Ga2V3O8 [C2/c]; r²SCAN+U; stiffness coefficient c11 285 GPa; stiffness coefficient c12 112 GPa; stiffness coefficient c13 127 GPa; stiffness coefficient c22 267 GPa; stiffness coefficient c23 125 GPa; stiffness coefficient c33 244 GPa
AgGa5Se4S4 [P-42m, No. 111]; r²SCAN shifted to the HSE06 gap; RI at 589 nm (polarization ⊥ c) 2.67; index of refraction along c at a wavelength of 589 nm 2.72
Cs4LaCe3S8 [R-3m, No. 166]; r²SCAN+rVV10; electric field gradient Vzz at La 6.89 ×10²¹ V/m²; asymmetry parameter η of the La EFG tensor 0.00; magnitude of CQ(La) 34.3 MHz; highest nuclear quadrupole resonance frequency of lanthanum 7.35 MHz
Hf2Nb3Ge4 [Pnma]; r²SCAN; stiffness coefficient c44 102 GPa; stiffness coefficient c55 88.1 GPa; stiffness coefficient c66 85.8 GPa